Formula; Symmetry; Case; measured; Functional; Remark; Result
chalcopyrite MgSiN2; I-42d; (110) surface, 14.7 Å film; -; GGA-PBE; doubtful: it includes the strain energy of another functional's geometry; E_surf 2.0 J m-2
GaAlBAs3; P3m1; neutral Ga vacancy, 24-atom cell; -; r²SCAN; -; "mean outward relaxation of the nearest neighbours around the defect -0.181 angstrom; maximum host-atom displacement Δr_max 0.255 angstrom"
Fe2CoAl; P4/mmm; (110) surface, 7.7 Å film; -; BLYP; -; "N(E) within ~0.2 eV of EF 0.972 states/eV per atom; spin polarization near the Fermi level -60.50 %; maximum spin magnetic moment on a single atom 2.421 μ_B"
BaPtSi3; I4mm; (100) surface, 6.6 Å film; -; AM05; -; N(E) within ~0.2 eV of EF 0.502 states/eV per atom
trigonal HfSSe; #156; Zr on the Hf site (Zr_Hf), substituted fraction x = 1/9; -; PBE+D3(BJ); -; "calculated width of the largest electronic gap close to EF 0.519 eV; calculated highest occupied to lowest unoccupied eigenvalue gap 0.519 eV"
Mg3Al2Cd2; Cm; -; -; PET-OMat-S (machine-learned potential); -; E_f 0.0 eV/atom
orthorhombic TaWSe₄; #59; 2D form, 1-layer-thick film; -; GGA-PBEsol; -; N(E) within ~0.2 eV of EF 0.568 states/eV per atom
trigonal Sc₃In₂AlN₆; #156; neutral In monovacancy (V_In) (site 2 of 2), 36-site supercell, all Δμ = 0 relative to the elemental phases; -; GGA-PBE; -; formation energy 6.1 eV
monoclinic Pt₃Pd₂Ni₃Si₄; #6; -; -; DFT-LDA; -; N(E) within ~0.4 eV of EF 0.222 states/eV per atom
rutile (TiO₂); -; -; formation enthalpy -218 kcal/mol (rutile, 298 K); r²SCAN; doubtful: it includes the strain energy of another functional's geometry; E_f -3.4 eV/atom
monoclinic Y₃In₂Al₂GaN₈; #8; -; -; GGA-PBEsol; -; electron effective mass 0.49 m_e
rhombohedral ordered Ga₀.₆Al₀.₄P₀.₂As₀.₈; #160; -; -; PBE+D3(BJ); doubtful: it includes the strain energy of another functional's geometry; E_f -0.4 eV/atom
tetragonal ordered In₀.₅Al₀.₅N; #122; -; -; GGA-PBEsol; -; E_f -0.7 eV/atom
tetragonal KFeF₃; #140; neutral F monovacancy (V_F) (site 2 of 2), supercell size: 30 atoms; -; GGA-PBEsol; -; "mean outward relaxation of the nearest neighbours around the defect -0.128 angstrom; maximum host-atom displacement Δr_max 0.149 angstrom"
tetragonal ordered YSc₀.₅In₀.₅N₂; #119; O on the N site (O_N) (next to 1 In, 2 Sc and 3 Y), substituted fraction x = 1/16; -; GGA-PBE; -; "calculated width of the largest electronic gap close to EF 0.910 eV; calculated highest occupied to lowest unoccupied eigenvalue gap 0.000 eV"
rhombohedral MgZrN₂; #166; (101̄0) facet, 3.7 Å thin film; -; GGA-PBE; -; IP 3.8 eV